Computed values

Q: What does HSE06 give for rhodium at the aluminum position in ordered AlSb₀.₁₂₅As₀.₈₇₅ (space group F4̄3m, No. 216) (an ordered alloy, on the 16e site with 3 As + 1 Sb neighbours at a mean 2.49 Å)?
A: The ZPL energy for hole capture by the -1 charge state is 1.13 eV, the lattice relaxation energy for hole capture by the -1 charge state is 0.16 eV, the mean energy of the phonons coupled to hole capture by a centre of charge -1 is 34 meV, the lower-bound Huang-Rhys factor for capture of a hole by the defect with charge -1 is 4.7, the classical hole capture barrier from the configuration coordinate diagram (initial charge -1) is 1.49 eV and the peak emission energy E_em for hole capture at charge -1 (if radiative) is 0.97 eV.

Task: estimate the r2SCAN result for Znᵢ diffusion in dipalladium silicide (space group P6̄2m, No. 189) (remark: not checked against measurements; a lower path may be missing).
Answer: E_m in the (001) plane 3.38 eV, upper bound on the barrier to 3D long-range migration, E_m 3.47 eV and solution energy at the highest saddle point, relative to bulk Zn 3.28 eV